Computed values

With optB86b-vdW on r2SCAN geometries, we obtain for Au solute in TiB2 (P6/mmm, no. 191) (rich limits set by the pure elements or spontaneous vacancies, ignoring other compounds) (remark: the same calculation in r2SCAN missed its lab check; may not be converged with the cell's size; this route is in doubt) an equilibrium activation energy of diffusion by Ti vacancies, from its most stable site (Ti-rich) of 12.25 eV and an equilibrium activation energy of diffusion by Ti vacancies, from its most stable site (B-rich) of 6.68 eV.